DFT results

Si0.5Ge0.5(100) bearing OH at every dimer Si and H at every dimer Ge, on alternate sides of the dimer row, reaction O-H* + AlMe3 → O-AlMe2* + CH4 (first ligand exchange), surface cell area 1.22 nm² by r²SCAN+rVV10 (remark: one random arrangement of the alloy) → TS distance between the H and C atoms that become bonded 1.54 Å, TS distance between the Al and O atoms that become bonded 1.86 Å, d(O–H) at the TS (bond cleaved) 1.14 Å, d(Al–C) at the TS (bond cleaved) 2.09 Å, lower bound on ν_imag at the transition state 1081 cm-1
indium phosphide (F-43m), lithium interstitial at the P-core 90-degree Shockley partial, Burgers vector 1/6⟨112⟩, line along ⟨110⟩, glide plane (111), core structure: glide set, with the double-period reconstruction, one defect per 16.7 Å of line by r2SCAN → nearest-neighbor distance of Li in bulk, q = +1 2.54 Å, Löwdin atomic charge on Li in the bulk (q = +1) 0.75 e
6-cation-layer unsupported (101) slab of anatase TiO2 (space group I41/amd), 2×1 cell, bare, 1 Ge_Ti per 39 Å² cell, dopants in the second cation layer by LDA on r²SCAN+rVV10 geometries (remark: the same calculation in r2SCAN+rVV10 missed its lab check) → Ge segregation energy relative to the film center, negative when favorable -0.029 eV per Ge
initially clean Ru(0001) with 1.3 S atoms added per nm², recoil ejection of S from the surface, PKA: outermost S with 3 S–Ru bonds to the surface, E_PKA = 6.482 eV, direction: outward normal, cell: 0.76 nm², temperature: 0 K, one trajectory by r²SCAN molecular dynamics → normal kinetic energy of the S atom at 8.76 fs 5.23 eV, normal kinetic energy of the S atom at 19.39 fs 3.13 eV, normal kinetic energy of the S atom at 33.94 fs 1.48 eV, normal kinetic energy of the S atom at 51.18 fs 0.79 eV, normal kinetic energy of the S atom at 80.8 fs 0.38 eV
Al3Zr4 (P6/mmm), rearranged defect that started as N on the Zr site, initially on the 2e Zr site by RPBE + defect scattering theory (remark: not checked against measurements; a host atom left its site as it relaxed; it's magnetic in only some functionals) → direction-averaged residual resistivity per atomic percent in the dilute limit 48.1 μΩ cm per at.%
monoclinic hafnium oxide (P2_1/c), O-site N neighboring Hf-site Nb (NO–NbHf), charge -1, spin 1/2, on the O site with 4 Hf at a mean 2.20 Å, about C1 symmetry, nucleus: N with 1 Nb at 2.12 Å and 3 Hf at 2.12 to 2.17 Å, part of the defect, 2.12 Å from the atom with the most spin by r²SCAN on HSE06 geometries (remark: in a test radical the isotropic part was over 25% off the all-electron value) → ¹⁴N isotropic hyperfine coupling constant -0.65 MHz, dipolar hyperfine coupling T of ¹⁴N (A∥ = A_iso + 2T) 1.34 MHz
WF6* + H* → WF5* + HF* step on Si-terminated WSi2(112) (tetragonal phase) at 7.2 nm⁻² H precoverage, 1.24 nm² surface supercell by r²SCAN+rVV10//rev-vdW-DF2 (remark: the same calculation in rev-vdW-DF2 missed its lab check on clean surfaces' barriers; the layer rearranges into a higher form than its reference, and a lower one may exist; only an estimate, as no saddle converged; the clean surface's value is doubtful; it binds differently on the clean surface) → TS energy shift, covered minus clean surface, gas-referenced 1.60 eV
aqueous In(OH)2(H2O)-AsH2 + HF reaction (In–As cleavage, InAs cluster model), microsolvated with 1 extra explicit H₂O, c(etchant) = 1 mol L⁻¹, new group adds to the metal first by PBE0-D3(BJ)/SMD//B3LYP-D4 (remark: this method missed its lab check; the change with temperature is unreliable; the metal has fewer neighbors than in many solids, so may react far more easily than its film; the metal may hold too few waters; ωB97M-V's barriers on metals are below measured ones) → log₁₀(k_TST/s⁻¹) per bond (80 °C, [etchant] = 1 M) -0.9
lone cesium adatom on suspended monolayer 1H-MoSe2 with one oxygen dopant replacing an Se atom of the upper face, binding site reached from above, in-plane periodic sheet, 81 atoms per cell excluding the adatom by r²SCAN+rVV10 (remark: the spin state depends on the k-mesh) → energy of the highest occupied state referenced to the atom-side vacuum level -3.43 eV, LUMO level, with the atom-side vacuum level as zero -3.34 eV
reaction SiH2I2* → SiH2I* + I* on Si-terminated IrSi(011) (axes b < a < c) precovered with 8.3 I per nm², 1.57 nm² surface supercell by RPBE//rev-vdW-DF2 (remark: not checked against measurements; the layer rearranges into a higher form than its reference, and a lower one may exist; an adsorbed state may be short-lived) → reaction energy with each species adsorbed separately 2.56 eV
Zr–O bond cleavage in the zirconium silicate cluster model Zr(OSiH3)2(OH)–OSiH3 by aqueous H2O2 with the reagent's O–O bond left intact, 3 added explicit waters, c(etchant) = 1 mol/L, via initial addition of the new group to the metal by ωB97M-V/SMD//B3LYP-D4 (remark: this method missed its lab check; the metal has fewer neighbors than in many solids, so may react far more easily than its film; the metal may hold too few waters; ωB97M-V's barriers on metals are below measured ones; forms with a further bridge, which can be much lower, were left out) → gas-phase ΔEel part of the activation Gibbs energy at 25 °C 64.9 kJ mol⁻¹, continuum solvation contribution to ΔG‡ at 25 °C -37.0 kJ mol⁻¹, ZPE contribution to ΔG‡ at 25 °C 2.3 kJ mol⁻¹, thermal enthalpy correction to ΔG‡ (excluding ZPE) at 25 °C -4.4 kJ mol⁻¹, entropic component of the activation free energy (−TΔS, 25 °C) 10.9 kJ mol⁻¹
amorphous In-Ga-Zn oxide (In:Ga:Zn = 5:1:3), O atom (bonded to 1 Ga and 3 Zn; 2.57 Å from the defect) at interstitial H (charge -1; as H on metal; nearest metals Zn at 1.7 Å, In at 1.9 Å, Zn at 2.5 Å, Ga at 2.9 Å and In at 3.2 Å) by HSE06 on r²SCAN geometries (remark: such values missed their lab check; a learned potential made the glass; usually not the lowest form at this charge) → ¹⁷O quadrupole coupling C_Q (eQV_zz/h) 2.40 MHz
the reaction Zr(CH3O)(CH3)* → Zr(CH3O)* + CH3* on Al-terminated D023-ZrAl3(110) by r²SCAN+rVV10//rev-vdW-DF2 (remark: this method puts whole depositions too far uphill) → reaction energy with each species adsorbed separately 0.39 eV
amorphous Ga-Zn oxide (Ga:Zn = 2:1), O atom (bonded to 2 Ga and 2 Zn; 2.80 Å from the defect) at an O vacancy (charge 0; the missing O was bonded to 2 Ga and 1 Zn; nearest metals Ga at 1.4 Å, Ga at 1.5 Å, Zn at 2.1 Å, Zn at 3.1 Å and Ga at 3.1 Å) by HSE06 on r²SCAN geometries (remark: such values missed their lab check; a learned potential made the glass; the sign means little, as η is near 1) → ¹⁷O quadrupole coupling C_Q (eQV_zz/h) -3.79 MHz
α-quartz SiO2(0001) with 9.7 geminal silanols per nm², ordered monolayer of the aminosilane C15H36N2Si (O-H* + R-SiMe2(NMe2) → O-SiMe2R* + HNMe2, R = 11-aminoundecyl), 3.25 molecules per nm², 2 per cell by rev-vdW-DF2 (remark: this kind of calculation missed its lab check; such changes were mostly too negative) → ΔΦ (vacuum level shift, no band bending) -0.93 eV
amorphous indium gallium zinc oxide with an atomic ratio of In:Ga:Zn = 2:3:1, O atom (bonded to 1 In and 2 Ga at 1.86 to 2.17 Å), non-defective cell, melt-quench realization 6 by HSE06 on r²SCAN geometries (remark: such values missed their lab check; a learned potential made the glass; the sign means little, as η is near 1) → ¹⁷O quadrupole coupling C_Q (eQV_zz/h) 5.96 MHz
layered hexagonal (held flat) AlN with In on 8.33% of the cation sites and La on 8.33% of the cation sites, stress-free, one quasi-random Al40In4La4N48 cell by r2SCAN (remark: not checked against measurements) → energy relative to the wurtzite phase 318.3 meV per formula unit
4H-silicon carbide (P6_3mc), Si-site Mn (MnSi), 4H, Si(k) site, charge state -1, 4 unpaired electrons by HSE06 (remark: its small supercell probably lowers the symmetry; rough, as its electronic state depends on the k-points) → shortest Mn–C interatomic distance 2.01 Å, Mn–C stretching force constant for the nearest C atom 7.1 eV/Å², 2nd to 3rd shortest Mn–C interatomic distance 2.01 Å, k_stretch(Mn–C) for the 2nd–3rd closest C atoms to Mn 8.5 eV/Å², Mn–C distance (4th nearest C atom) 2.03 Å, k_stretch(Mn–C) for the 4th nearest C 8.3 eV/Å²
second transition state in the aqueous oxidation of the Si-H bond of Si(OH)3-H by H2O2 with NH3, 3 further explicit waters, etchant at 1 mol/L, its parts already together, multistep oxidation; at this point: H-O forms, Si-H breaks, O-O breaks and H transfer by B3LYP-D4/C-PCM → Si-H bond distance (bond to the leaving group) 1.608 Å, absolute value of the imaginary frequency 642 cm-1
Ga vacancy near the pseudomorphic Al0.25Ga0.75N/GaN(0001) interface, in Al0.25Ga0.75N, 6.1 Å from interface 2 (GaN (000-1), N face, against Al0.25Ga0.75N), 4 N neighbours by HSE06 (remark: one site in one model; one charge is only metastable; the defect moves or rebonds away from this site; includes a wider rearrangement of the stack; not converged with the cell's size; this method missed its lab check) → thermodynamic charge transition level ε(+4/+3) referenced to the GaN valence band maximum -0.02 eV, (+4/+3) charge transition level below the CBM of GaN 3.24 eV, thermodynamic charge transition level ε(+4/+3) referenced to the Al0.25Ga0.75N valence band maximum 0.24 eV, (+4/+3) charge transition level below the CBM of Al0.25Ga0.75N 3.47 eV
Ruddlesden-Popper Sr5Ti4O13 with 1 Al for Ti and 1 Nb for Ti in 2 formula units, lowest arrangement found, stress-free, space group C2, the ideal Ruddlesden-Popper cell's axes a ≤ b, single domain at 0 K and fixed strain by LDA (remark: the same calculation in r2SCAN+rVV10 missed its lab check) → avg. static dielectric constant κ 89.6, εa(0) 118, static relative permittivity along the b axis 120, c-axis static κ 31.0
an O vacancy near the interface of amorphous ZrO2 on amorphous SiO2, 0.6 Å into the amorphous ZrO2 from interface 2, at a site bonded to 1 Si + 2 Zr by HSE06 (remark: one site in one model; this method missed its lab check) → Fermi-contact term A_iso for Zr-91, atom of highest spin density, q = -1 -79.4 MHz
V_Ge near the GeO2/Ge(001) interface, depth 8.4 Å in Ge (interface 2), site coordinated by 4 Ge by HISS (remark: one site in one model; shallow levels aren't counted) → stable defect charge at EF − EV = 0, with EV that of Ge 0.00 e, stable charge state with the Fermi level at the conduction band minimum of Ge -3 e
indium gallium zinc oxide (R3m), Zn-site Li (LiZn), ordered model, q = -1, n_def = 1×10²⁰ cm⁻³, without phonon-carrier scattering by HSE06 (partly with r²SCAN force constants) + T-matrix and Boltzmann transport (remark: the same calculation in r2SCAN missed its lab check on dopants that give free carriers; the real, disordered material conducts heat much less well) → avg. phonon-defect scattering rate (ΔM only, f = 1.5 THz) 0.33 ns⁻¹